DFT results

Formula & Space group & Method & Remark & E$_{form}$ [eV/atom] & experiment \\
\hline
AlCoMn & P4/nmm & DFT-PBEsol & - & -0.29 & - \\
triclinic bismuth niobate & - & N12 & doubtful: it includes the strain energy of another functional's geometry & -2.14 & - \\
Al$_2$CuKSe$_4$ & I-4 & DFT-PBEsol & - & -0.71 & - \\
Sn$_3$PbTeSe$_3$ & Amm2 & DFT-PBEsol & - & -0.42 & - \\
Ba$_4$Si$_2$Se$_3$S$_5$ & P1 & SevenNet-l3i5 (machine-learned potential) & - & -1.57 & - \\
AuIrSr$_4$ & P4/mmm & DFT (LDA) & - & -0.37 & - \\
BaMg2CdGa & I4mm & OFR2 & - & -0.29 & - \\
In$_2$Ni$_4$Ir$_2$BC & I4/mmm & MACE-MPA-0 (machine-learned potential) & - & -0.12 & - \\
Ga7NP3Bi3 & R3m & PET-OMat-S (machine-learned potential) & - & 0.02 & - \\
Pt$_2$Ta$_5$Zr & P-4m2 & MACE-MPA-0 (machine-learned potential) & - & -0.43 & - \\
β-zirconium monosilicide & Cmcm & DFT (LDA) & doubtful: it includes the strain energy of another functional's geometry & -1.01 & ZrSi (B27, Pnma): formation enthalpy -35.3 kcal/mol, or -0.765 eV/atom (298 K) \\
Hg$_2$GeSiBi$_4$ & I-4 & DFT-PBEsol & - & 0.23 & - \\
BiSbSe$_3$ & P2$_1$/m & r2SCAN+D3(BJ)-ATM & - & -0.31 & - \\
AlB$_3$N$_2$As$_2$ & Cmm2 & DFT-HSE06 & - & 0.04 & - \\
Ga$_2$Al$_4$P$_3$Bi$_3$ & P-4m2 & AM05 & - & -0.07 & - \\
Cd2Mg2SeS3 & C2 & DFT (LDA) & doubtful: it includes the strain energy of another functional's geometry & -1.03 & - \\
Ca4Au4Bi3As & Imm2 & vdW-DF3-opt2 & - & -0.71 & - \\
AgKRbP & P2$_1$/m & DFT-PBEsol & - & -0.33 & - \\
ordered CdS$_{0.6}$Se$_{0.4}$ & R-3m & DFT-HSE06 & - & -0.63 & - \\
AuIn$_4$Sb$_5$ & Imm2 & SCAN+rVV10 & doubtful: it includes the strain energy of another functional's geometry & -0.08 & - \\
InAgTe$_2$O$_8$ & C2/m & rSCAN & doubtful: it includes the strain energy of another functional's geometry & -0.98 & - \\
RbLa2TlSe4 & P-6m2 & DFT-r2SCAN & - & -1.88 & - \\
IrPtNi2Ge2 & P4mm & DFT-PBEsol & - & -0.31 & - \\
Ti$_2$Ge$_2$O$_7$ & C2/m & DFT-r2SCAN & doubtful: it relaxed to a cell whose proportions differ from the given one's by over 8% & -2.37 & - \\
ordered W$_{0.6}$Mo$_{0.4}$C & P-6m2 & DFT-PBEsol & - & -0.24 & - \\
PbCaTe$_2$ & R-3m & RPA@r2SCAN & - & -1.14 & - \\
MgCa$_4$S$_5$ & Immm & MS-PBEl & - & -2.03 & - \\
SrMoAsO6 & P312 & vdW-DF2 & - & -2.23 & - \\
MoNbSe$_3$Te & P3m1 & vdW-DF-cx & - & -0.65 & - \\
InMg$_9$Si$_2$ & P4/mmm & DFT-HSE06 & doubtful: it includes the strain energy of another functional's geometry & -0.02 & - \\
AuAgZnIn & F-43m & DFT-HSE06 & - & -0.11 & - \\
Zn2GaAl2 & I4/mmm & DFT-r2SCAN & - & 0.17 & - \\